First-principles data

Calculations on modified spinel Mg2SiO4 (uniaxial strain ε = +1% along [001]) with PBEsol yield a me* of 0.39 m0.
With LDA, we obtain for BaSrZrTiO6 [Pmm2] a me* of 0.59 m0.
Calculations on BaPbZr2O6 [Pmm2] (ε_biax = +3% in the (001) plane, all other strains zero) with rSCAN (remark: doubtful) yield a me* of 0.74 m0.
With mBJ, we obtain for Ga2SeS [P63mc] a me* of 0.56 m0.
Calculations on InHfN2F [P-6m2] with PBE yield a me* of 0.09 m0.
Calculations on In4AlP5 [Cm] (in the unit cell of In4AlAs5) with PBEsol yield a me* of 0.04 m0.
Calculations on cinnabar-type HgO with PBE+rVV10L yield a me* of 1.86 m0.
Calculations on B3 AgBr (biaxially strained by +1.5% in the (001) plane) with LDA yield a me* of 0.18 m0. Measurements on unstrained AgBr (Fm-3m) find an electron mass of 0.29 m_e.
Calculations on HfSnO4 [Cmmm] (uniaxial strain ε = -1% along [010]) with rSCAN yield a me* of 0.36 m0.
Calculations on GeTi2O6 [C222] with PBEsol (remark: doubtful) yield a me* of 1.54 m0.
With PBE+D3, we obtain for SnZnO2 [P4mm] a me* of 0.45 m0.
With WC, we obtain for YLuSi2O7 [C2/m] a me* of 0.48 m0.
With PBE, we obtain for Cd2InGa3O8 [R-3m] a me* of 0.19 m0.
With r2SCAN, we obtain for LaYBr3Cl3 [P-6] (biaxially strained by +0.75% in the (0001) plane) a me* of 2.47 m0.
Calculations on BaCaTi2O6 [Fm-3m] with rSCAN yield a me* of 0.61 m0.
With PBE, we obtain for GeSi3O8 [P-4] a me* of 1.02 m0.